Computed values

ThTeF2 (Pmmn), -2.4% uniaxial strain along [001], other dimensions held by WC => theoretical band gap 1.30 eV
As2 Cd2 Ge2 P2 Pb1 Sn1 (P1) by r²SCAN => mean distance from Pb to its 4 nearest neighbours 2.818 Å
Cu1 Mg2 Zr1 (I4/mmm) by r²SCAN => density of states within about 0.2 eV of the Fermi level 0.451 states/eV per atom
MoCrN (P4/nmm), on the lattice of NbCrN by r²SCAN => lowest optical phonon at the zone centre (negative if imaginary) 107.4 cm⁻¹